Computed values

- amorphous HfO2 with 6.7 F per nm², surface Hf atom (bonded to 5 O and F, and to C of the adsorbate; 3.4 Å below the adsorbate-free surface's top heavy atom) beside intact adsorbed Ru(EtCp)2, coverage 0.84 per nm²: r²SCAN ΔSCF on r²SCAN+rVV10 geometries (remark: its lab check passed, but had no case like this; one small patch, and a learned potential made the glass; the surface is metastable, as it has a lower form; less sure, as electrons probably drifted into a level that the hole pulls down; less sure for a transition metal in a compound) Hf 4f7/2 binding energy shift relative to the substrate peak 0.57 eV, Hf 4f7/2 core-level shift from the substrate line (final-state part only) -0.04 eV